Q: What does PBE0 give for BaSrDy4O8 (space group Pmc21) (remark: 4f levels left out)?
A: The calculated energy band gap is 5.67 eV.

Task: estimate the r2SCAN+rVV10 result for TeSe3O (space group P1).
Answer: calculated energy band gap 1.36 eV

Q: What does r2SCAN meta-GGA give for SrTa4O6 (space group P4/mmm)?
A: The calculated energy band gap is 0.00 eV.

Task: estimate the r2SCAN meta-GGA result for calcite-type FeBO3 (space group R-3c).
Answer: calculated energy band gap 1.77 eV

Q: What does HSE06 hybrid DFT give for Sr3Nb2O8 (space group R-3)?
A: The calculated energy band gap is 6.01 eV.

Task: estimate the HSE06 hybrid DFT result for BaGdCl5 (space group C2/c).
Answer: calculated energy band gap 5.25 eV

Task: estimate the HSE06 hybrid DFT result for TaMnO4 (space group P-1).
Answer: calculated energy band gap 2.99 eV

Q: What does evGW0 give for tricalcium disilicate (space group Ima2)?
A: The calculated energy band gap is 8.13 eV.